Task: estimate the DFT-HSE06 result for Ag3SbTe4 (space group I-42m) (remark: doubtful).
Answer: theoretical smallest direct gap 0.299 eV

Q: What does PBEsol+SOC give for AcCsF4 (space group P4/mmm) (uniaxial [001] strain of +3%)?
A: The theoretical smallest direct gap is 6.048 eV.

Task: estimate the DFT-HSE06 result for NaLiZrSe3 (space group C2/m).
Answer: theoretical smallest direct gap 2.126 eV

Q: What does DFT-HSE06 give for Cs2TiF6 (space group Fm-3m)?
A: The theoretical smallest direct gap is 7.360 eV and the median energy of the optical transitions is 14.82 eV.

Q: What does DFT-PBEsol give for Zn5S3Se2 (space group I-4m2)?
A: The theoretical smallest direct gap is 1.619 eV.

Task: estimate the B3LYP result for CdNaRbO2 (space group C2/m).
Answer: theoretical smallest direct gap 2.743 eV, shear modulus (Hill average) 17.80 GPa, Young's modulus (Hill average) 45.95 GPa, Poisson's ratio (Hill average) 0.290, longitudinal speed of sound in a polycrystal 3.655 km/s and transverse speed of sound in a polycrystal 1.986 km/s

Task: estimate the MGGAC result for TlAgS (space group Pnma).
Answer: theoretical smallest direct gap 0.775 eV

Task: estimate the HISS result for In4AlPAs4 (space group Imm2).
Answer: theoretical smallest direct gap 1.335 eV and hole mass (harmonic mean over directions) 0.175 m_e

Task: estimate the HSE06+D3(BJ) result for Al2C (space group P63/mmc).
Answer: theoretical smallest direct gap 1.143 eV

Q: What does OFR2 give for AlB2N3 (space group P-4m2) (under biaxial strain of +1.5% in the (001) plane, other dimensions fixed)?
A: The theoretical smallest direct gap is 3.352 eV.

Q: What does DFT-HSE06 give for SnIn2ZnO6 (space group R3) (uniaxial [0001] strain of -2.4%)?
A: The theoretical smallest direct gap is 3.043 eV.

Q: What does DFT-HSE06 give for In2Si2O7 (space group C2/m) (uniaxial [010] strain of -1.6%)?
A: The theoretical smallest direct gap is 4.864 eV.

Q: What does DFT-HSE06 give for HgLi2SiTe4 (space group I-42m)?
A: The theoretical smallest direct gap is 1.612 eV.

Task: estimate the DFT (LDA) result for CdCN2 (space group R-3m).
Answer: theoretical smallest direct gap 2.445 eV

Task: estimate the DFT-HSE06 result for Pb2AcAgSe4 (space group I4/mmm).
Answer: theoretical smallest direct gap 1.122 eV

Q: What does BEEF-vdW give for SnGe3Si6 (space group Imm2)?
A: The theoretical smallest direct gap is 0.227 eV.